Computed values

Q: What does r2SCAN+rVV10//rev-vdW-DF2 give for the reaction TiCpCl2* + AlH(CH3)2Cl* → Ti(CH3)CpCl2* + AlH(CH3)Cl* on Al-terminated γ-TiAl(110) (remark: the same calculation in rev-vdW-DF2 missed its lab check; the energy of spin polarization is rev-vdW-DF2's; a bond is so stretched that an adsorbate may be little more than its pieces; the barrier may be far too high, as the path may not begin at the reactant's lowest pose; only an estimate, as no saddle converged; the slab's lower magnetic state isn't used; further bonds break past the saddle)?
A: The activation barrier from the separately adsorbed reactants is 1.40 eV.

Task: estimate the RPBE//rev-vdW-DF2 result for the reaction MoO(NH2)(OH)* + H* → MoO(NH2)* + H2O* on Mo/N-terminated β-Mo2N(001) (remark: the saddle is only one stage's, and another may be higher; a much lower path may exist; DFT didn't follow the whole path).
Answer: activation barrier from the separately adsorbed reactants 1.54 eV

Q: What does optB88-vdW//rev-vdW-DF2 give for CH2CCCHCHC* + O* -> CHCCCHCHC* + OH* on Rh (211) (remark: the same calculation in rev-vdW-DF2 missed its lab check)?
A: The activation barrier from the separately adsorbed reactants is 1.25 eV.

Q: What does RPBE//rev-vdW-DF2 give for CH2C(O)CHCHCHCH* + O* -> CHCHCHCHC(CH)O* + OH* on Ir (211) (remark: a much lower path may exist)?
A: The activation barrier from the separately adsorbed reactants is 2.02 eV.

Q: What does rev-vdW-DF2 give for the reaction Ta(N(CH3)2)5* + H* → Ta(N(CH3)2)4* + HN(CH3)2* on Si-terminated TaSi2(10-12) (remark: this method missed its lab check; the saddle is only one stage's, and another may be higher; DFT didn't follow the whole path)?
A: The activation barrier from the separately adsorbed reactants is 0.53 eV.

Q: What does rev-vdW-DF2 give for the reaction Ti(N(CH3)2)2Cl2* + H* → Ti(N(CH3)2)Cl2* + HN(CH3)2* on N/Ti-terminated TiN(100) (remark: this method missed its lab check; the saddle is only one stage's, and another may be higher; DFT didn't follow the whole path)?
A: The activation barrier from the separately adsorbed reactants is 1.36 eV.

Q: What does r2SCAN+rVV10//rev-vdW-DF2 give for the elementary step cyclo[CH(O)CH2CH2CHCHCH]* + O* -> cyclo[CH(O)CH2CHCHCHCH]* + OH* on the Mo(110) surface (remark: the same calculation in rev-vdW-DF2 missed its lab check)?
A: The activation barrier from the separately adsorbed reactants is 1.48 eV.

Q: What does optB88-vdW//rev-vdW-DF2 give for the reaction Ir(CH2CHCH2)* + H* → Ir* + CH3CHCH2* on Al/Ir-terminated IrAl(110) (remark: the same calculation in rev-vdW-DF2 missed its lab check; a much lower path may exist)?
A: The activation barrier from the separately adsorbed reactants is 1.43 eV.

Task: estimate the rev-vdW-DF2 result for the reaction SiH4* + Cl* → SiH3* + HCl* on Si-terminated TiSi(210) (axes b < c < a) (remark: this method missed its lab check; only an estimate, as no saddle converged).
Answer: activation barrier from the separately adsorbed reactants 1.34 eV

Task: estimate the rev-vdW-DF2 result for the reaction Rh(acac)2* + H* → Rh(acac)* + Hacac* on Al/Rh-terminated RhAl(110) (Hacac: acetylacetone (enol), acac: acetylacetonate) (remark: this method missed its lab check; the barrier may be far too high, as the path may not begin at the reactant's lowest pose; only an estimate, as no saddle converged).
Answer: activation barrier from the separately adsorbed reactants 1.63 eV

Task: estimate the r2SCAN+rVV10//rev-vdW-DF2 result for the *TaCl5 + *H → *TaCl4 + *HCl step over N-terminated ε-phase TaN(10-11) (remark: the same calculation in rev-vdW-DF2 missed its lab check; a much lower path may exist; probably too high; only an estimate, as no saddle converged; a reactant or product has no intact minimum).
Answer: activation barrier from the separately adsorbed reactants 2.35 eV

Q: What does optB88-vdW//rev-vdW-DF2 give for the surface reaction CoCl(ads) + H(ads) → Co(ads) + HCl(ads) on Co/Si-terminated CoSi2(110) (remark: the same calculation in rev-vdW-DF2 missed its lab check)?
A: The activation barrier from the separately adsorbed reactants is 0.71 eV.

Task: estimate the optB88-vdW//rev-vdW-DF2 result for CH3NC(CH3)NC* + O* -> CH2NC(CH3)NC* + OH* on Ru (10-15) (remark: the same calculation in rev-vdW-DF2 missed its lab check).
Answer: activation barrier from the separately adsorbed reactants 1.57 eV

Task: estimate the r2SCAN+rVV10//rev-vdW-DF2 result for the surface reaction Al(C2H5)3(ads) + RuCl2(CO)3(ads) → Al(C2H5)3Cl(ads) + RuCl(CO)3(ads) on Al-terminated RuAl(100) (remark: the same calculation in rev-vdW-DF2 missed its lab check; only an estimate, as no saddle converged).
Answer: activation barrier from the separately adsorbed reactants 0.25 eV

Q: What does RPBE//rev-vdW-DF2 give for CHNC(CH3)NC* + O* -> CNC(CH3)NC* + OH* on Co (0001)?
A: The activation barrier from the separately adsorbed reactants is 1.00 eV.

Q: What does r2SCAN+rVV10//rev-vdW-DF2 give for CH3C(CH)NC(CH3)NC(CH2)CH2* + O* -> CH3C(C)NC(CH3)NC(CH2)CH2* + OH* on Cu (111) (remark: the same calculation in rev-vdW-DF2 missed its lab check)?
A: The activation barrier from the separately adsorbed reactants is 1.33 eV.